Simulation summary

HSE06 gives ZrVPt4Ga2 (space group #164) (2/2 superlattice) a density of states N(E) averaged over approximately E_F ± 0.4 eV of 0.305 states/eV per atom.